First-principles data

formula; space group; system; theory; result
rock-salt HfN; -; Li-on-Hf substitution (LiHf), 6.25% Li doping; MS-PBEl; DOS within ~0.4 eV of EF 0.278 states/eV per atom
PbCd5S2Se4; Cm, monoclinic; neutral vacant S site (VS) (3-fold site), calculated in a cell of 36 atoms; DD-PBE0+SOC; "theoretical widest gap in the density of states around EF 1.554 eV; theoretical energy separation between the highest filled and lowest empty states 1.554 eV"